Na2PtH4 [I4/mmm], (100) in-plane biaxial strain of -1.5% | DFT-PBEsol | E_strain 1.266 meV per atom | avg. in-plane stress (+ = tension) -0.910 GPa
CuGaS2 [P4/mmm], -0.8% uniaxial strain along [001] | DFT (LDA) | density of states N(E) averaged over approximately EF ± 0.2 eV 0.350 states/eV per atom | ⟨vF⟩ 7.340 10⁵ m/s | E_strain 0.632 meV per atom | axial stress under uniaxial loading (tensile positive) -1.713 GPa